Calculated properties

Formula	Symmetry	Case	Functional	Remark	Result
gaseous BH2(OH2)	-	name: aquadihydridoboron	B2GP-PLYP-D3(BJ)//ωB97X-D3(BJ)	not checked against measurements	negative-ion vertical detachment energy (ion made up of loosely held fragments) 2.72 eV
adsorption structure of H₂O on bare, non-hydroxylated m-HfO₂(1̄11)	-	coverage 0.76 per nm², reacted: split into OH (on Hf) and H (on O), 1 O-H bond opened	r²SCAN+rVV10	other products may be lower	reactive adsorption energy relative to the gas-phase molecule (negative = exothermic) -1.67 eV
monoclinic HfO2(010) between TiN(001) electrodes with 3.7 more O per nm²	-	O atom (bonded to 1 Ti at 1.95 Å and 2 Hf at 2.12 to 2.21 Å; 3.1 Å from the defect's centre; 2.1 Å into the monoclinic HfO2(010) from the electrode's outer plane) at C on N's site (in the electrode's outer plane) in a stack	PBEsol ΔSCF on r²SCAN geometries	atoms' shifts narrowly missed their lab check; one small model of the interface; the shift's zero is unsure by a few tenths of an eV	O 1s binding energy shift referenced to the average in defect-free monoclinic HfO₂(010) at 3–5.5 Å from the metal -0.56 eV; initial-state O 1s binding-energy shift with respect to the mean peak position 3–5.5 Å from the metal in monoclinic HfO₂(010) without the defect 0.00 eV; final-state part of the O 1s CLS vs. the mean line in pristine m-HfO₂(010) at 3–5.5 Å from the metal -0.56 eV
the reaction TiCl4(g) + 3 Al(CH3)3(g) → Al3Ti(s) + 5/2 C2H6(g) + 4 CH3Cl(g)	-	-	ωB97M-V with measured sublimation enthalpies and rev-vdW-DF2's formation energy of the solid	this method missed its lab check	ΔHr at 298 K 2.38 eV
low-density a-InGaZnO₄ (ρ = 5.24 g/cm³)	-	O atom (bonded to 2 In and 1 Zn; to 2 In, 1 Ga and 1 Zn without the defect; 3.53 Å from the defect) at an O vacancy holding two H (charge +2; as one H on metal and a hydroxyl; the missing O was bonded to 2 In and 2 Zn; nearest metals Zn at 1.9 Å, Zn at 2.0 Å, In at 2.3 Å, In at 2.7 Å and Ga at 3.5 Å)	r²SCAN	not checked against measurements; a learned potential made the glass; without the cell's charged background, about 0.2 eV higher per unit of positive charge; with the core hole its sign may differ	initial-state O 1s core-level binding energy shift relative to the O average in the defect-free film -0.23 eV; initial-state O 1s core-level binding energy shift relative to the same atom in the defect-free structure -0.72 eV
anatase TiO₂	-	fluorine–nitrogen defect pair (F(O)–N(O)), charge 0	r²SCAN	-	Bader charge of one Ti atom 3.1 Å from the defect center 2.26 e; Bader charge of one Ti atom 3.2 Å from the defect center 2.32 e; Bader charge of one O atom 3.3 Å from the defect center -1.16 e; Bader charge of one O atom 3.4 Å from the defect center -1.15 e; 2-atom average of the O net atomic charge (Bader) at 3.7 Å from the defect center -1.17 e; 2-atom average of the O net atomic charge (Bader) at 3.9 Å from the defect center -1.16 e
Si(110) surface with each topmost Si atom bonded to one H atom	-	etch step H2O2(g) → H2O (near the surface, with no covalent bond to it) + O (on the site's own Si and its neighbour Si), with the surface's Si-Si (the named bond) parted (the first reaction of H2O2 near the Si-Si chain bond of (*Si)(*SiH)SiF2; once the site has reacted with 1 HF), 1.25 nm² cell	HSE06-D3(BJ)//r²SCAN+rVV10	r2SCAN+rVV10 missed its lab check on barriers; another bond may react more easily	activation energy from the adsorbed state 0.63 eV; barrier height relative to the separated reactants 0.35 eV; reverse barrier 5.81 eV
substrate-free 1L 1T-PtSe₂ containing an intralayer H interstitial	-	-	r²SCAN+rVV10	the same atoms are lower as another defect; such values missed their lab check	donor level (+/0) above Ev -0.15 eV; donor level (+/0) below Ec 1.72 eV; defect level ε(+1/0) with respect to the vacuum level -6.10 eV
the reaction TiHI3* + H* → TiI3* + H2* on Al-terminated γ-TiAl(110)	-	-	harmonic transition-state theory on rev-vdW-DF2	this method missed its lab check on barriers; the saddle is only one stage's, and another may be higher; a lower path, on which other bonds change too, may exist; DFT didn't follow the whole path	base-10 logarithm of the per-site forward rate constant in s⁻¹ at 200 °C and unit coverages -1.1; base-10 logarithm of the per-site forward rate constant in s⁻¹ at 300 °C and unit coverages 1.5; base-10 logarithm of the per-site forward rate constant in s⁻¹ at 400 °C and unit coverages 3.3; 300 °C reverse rate constant per site at unit coverages, log10(k/s⁻¹) 6.3
the aqueous cleavage of the Zr-N bond of ZrF3-NHZr(OH)3 (a cluster model of the oxidised surface of a nitride of Zr) by acid hydrolysis with H3O⁺	-	3 further explicit waters, etchant at 1 mol/L, hydrolysis	PBE0-D3(BJ)/SMD//B3LYP-D4	this method missed its lab check; the change with temperature is unreliable; the metal has fewer neighbors than in many solids, so may react far more easily than its film; the metal may hold too few waters; ωB97M-V's barriers on metals are below measured ones; forms with a further bridge, which can be much lower, were left out	log10 of the per-bond transition state theory rate in s⁻¹ at 80 °C in 1 M etchant 3.8; log10 of the per-bond transition state theory rate in s⁻¹ at 160 °C in 1 M etchant 5.5
monoclinic ZrO2	P21/c	interstitial Ta, with the pure elements as reservoirs	HSE	a lower state may be missing; an unsure finite-size correction; a hybrid suits this metal reservoir poorly; not checked against measurements	E_f(q = +5, EF = E_VBM) -11.88 eV
LaBr(g) + e⁻ → La⁻(g) + Br(g)	-	-	CCSD(T)//ωB97X-D3(BJ)	not checked against measurements; includes a large, rough spin-orbit shift; a ground state's spin is unsure; an atom's spin-orbit lowering may be too small	minimum energy thermochemically required for the reaction at 0 K 3.94 eV
O vacancy in the vicinity of the a-InGaZnO₄/a-Al₂O₃ interface	-	2.0 Å into the amorphous Al2O3 from interface 1, total charge +2, reaction: H in the O vacancy + H on a nearby anion → the vacancy + H2	HISS	one path at one site in one model; not checked against measurements	activation energy of the forward reaction 1.72 eV; reverse barrier 0.49 eV; reaction energy ΔEr (EFS − EIS) 1.22 eV
a-InGaZnO (In:Ga:Zn = 3:1:2)	-	O atom (bonded to 1 In, 1 Ga and 2 Zn; 2.66 Å from the defect) at interstitial H (charge +1; as a hydroxyl; nearest metals In at 2.6 Å, In at 2.6 Å, In at 2.7 Å, Ga at 2.8 Å and Ga at 2.9 Å)	LAK on r²SCAN geometries	such values missed their lab check; a learned potential made the glass	¹⁷O NMR quadrupolar coupling parameter C_Q 2.22 MHz
α-SnO	P4/nmm, #129	tin-site silicon (Si(Sn)), with the pure elements as reservoirs	r²SCAN+rVV10 with HSE06 band edges	an unsure finite-size correction; not checked against measurements	energy of defect formation with the Fermi level at the gap centre 0.05 eV; stable charge state q at midgap EF 1 e
substrate-free 1L 1T-HfS₂ containing an intralayer C interstitial	-	-	rev-vdW-DF2	the same atoms are lower as another defect; such values missed their lab check	acceptor level (0/−) above Ev 1.76 eV; acceptor level (0/−) below Ec -0.53 eV; defect level ε(0/-1) with respect to the vacuum level -4.76 eV; transition level (2+/0) above Ev 0.27 eV; transition level (2+/0) below Ec 0.96 eV; defect level ε(+2/0) with respect to the vacuum level -6.25 eV
amorphous In-Ga oxide (In:Ga = 2:1)	-	O atom (bonded to 3 In and 1 Ga at 1.94 to 2.42 Å), defect-free, quenched sample 2	r²SCAN	such values missed their lab check; a learned potential made the glass	¹⁷O NMR quadrupolar coupling parameter C_Q -1.28 MHz; electric field gradient asymmetry parameter 0.25
gas-phase electron-impact dissociative ionization Co(CO)(NO) + e⁻ → CO⁺ + Co(NO) + 2e⁻	-	-	PBE0-D3(BJ)//ωB97X-D3(BJ)	not checked against measurements; a ground state's spin is unsure; lacks the spin-orbit correction	minimum energy thermochemically required for the reaction at 0 K 15.93 eV
adsorbate-free (111) surface of CoSi₂ with Si/Co/Si as its top three atomic layers	-	C atom (in C2H5; bonded to 3 H and C; one of 2 alike) of reacted AlEt3 (split into C2H5Al (on Co and Si) and 2 × C2H5 (on Si)), coverage 0.91 per nm²	RPBE ΔSCF on r²SCAN+rVV10 geometries	not checked against measurements; other products may be lower	core-level C 1s binding-energy shift (relative to C bonded to 3 H and C in gaseous AlEt3, after adding the adsorbate-free surface's work function) -1.03 eV
Hf₀.₅Zr₀.₅O₂ (polar orthorhombic Pca2₁) doped with Bi on 18.8% of the cation sublattice and charge-balanced by vacancies on 4.69% of O sites	-	stress-free, one quasi-random Hf13Zr13Bi6O61 cell, single domain, axis 1 the long one and 3 along the polarization as counted from fluorite	GGA-PBEsol	not checked against measurements; the polar phase is strongly distorted; uncertain, as one strain is very soft	piezoelectric strain coefficient d33 3.4 pm/V; piezoelectric strain coefficient d31 1.8 pm/V; piezoelectric strain coefficient d32 -10.3 pm/V; piezoelectric strain coefficient d15 -0.7 pm/V; piezoelectric strain coefficient d24 8.3 pm/V
anatase TiO2 with 1 Mg for Ti and 1 interstitial Mg in 8 formula units	-	lowest arrangement found, stress-free, space group P1	DD-PBE0 on r²SCAN+rVV10 geometries	not checked against measurements	calculated bandgap energy 3.61 eV
SiH3Me adsorbed on hydroxylated α-Al2O3(0001), with 15.3 bridging OH per nm²	-	coverage 0.73 per nm², intact	r²SCAN+rVV10	-	energy cost of deforming the surface to its adsorbed geometry 0.01 eV; E_def(adsorbate) 0.01 eV; ΔE_int of the deformed adsorbate and slab -0.39 eV; nonlocal vdW term of the adsorption energy -0.20 eV
amorphous Ga₂O₃	-	O atom (bonded to 3 Ga at 1.87 to 2.07 Å), defect-free, quenched sample 4	HSE06 on r²SCAN geometries	such values missed their lab check; a learned potential made the glass	¹⁷O NMR quadrupolar coupling parameter C_Q 5.97 MHz
single Mo vacancy in suspended monolayer 2H-MoS₂ subjected to 2% equibiaxial tension	-	-	dielectric-dependent range-separated hybrid r²SCAN	a charge is only barely stable	maximum stable charge state 1 e; smallest stable q (signed) -2 e